DFT results

Formula, Space group, Case, Method, Remark, Result
BaCa2Mg, P4mm, -, r2SCAN+SOC, doubtful: it includes the strain energy of another functional's geometry, formation energy 0.0 eV per atom
copper gallium bromide CuGaBr₄, I4̄, -, HSE, -, theoretical widest gap near the Fermi level 3.500 eV; theoretical gap between filled and empty levels 3.500 eV
beryllium thallium chloride BeTlCl₃, C2/m, -, HSE, -, formation energy -1.4 eV per atom
Hf3C2N, P-3m1, "neutral N-on-C antisite, 54-atom cell, from the pure elements", optB88-vdW, doubtful: it includes the strain energy of another functional's geometry, formation energy -1.9 eV